| Crystal | Symmetry | Case | Functional | Average DOS within approximately ±0.2 eV of the Fermi level [states/eV per atom] | Spin polarisation in the vicinity of the Fermi level [%] | Largest on-site spin moment [μ_B] |
|---|---|---|---|---|---|---|
| CoPd2 | Immm | (001) surface, 16.2 Å film | r2SCAN | 0.618 | -56.88 | 2.289 |